## chlorinated m-HfO2(-111) with 9.2 Cl/nm², reaction Hf* + Cl* + HCOOH(g) → Hf(HCOO)* + HCl(g) at a top Hf atom (originally bonded to 4 O and 3 Cl), 1.31 nm² slab cell
rev-vdW-DF2//r2SCAN+rVV10 results
remark: not checked against measurements; a state may be metastable; includes the strain of a crowded layer; may include a rearrangement of the surface
reaction energy of the ligand's uptake: -0.97 eV

## surface decomposition of SiClF* to SiCl* + F* on the Si termination of tetragonal-phase WSi2(112)
r2SCAN+rVV10//rev-vdW-DF2 results
remark: the same calculation in rev-vdW-DF2 missed its lab check
Ea from the adsorbed reactant: 0.87 eV

## gas-phase ion-pair dissociation e⁻ + Hf(SiCl3)Cl3 → Hf(SiCl3)Cl2⁺ (rearranged) + Cl⁻ + e⁻
ωB97M-V//ωB97X-D3(BJ) results
remark: not checked against measurements
0 K thermochemical threshold energy: 7.89 eV

## O-site F in amorphous In-Zn mixed oxide ([In]:[Zn] = 2:1), on a host O site, original nearest neighbours Zn (1.89 Å), Zn (1.98 Å), In (2.15 Å) and In (2.18 Å)
HISS results
remark: a learned potential made the glass; not checked against measurements; one site in one model
ΔE for filling V_O with ½F2 (q = +2 → +1, EF = E_CBM, negative if favorable): -4.05 eV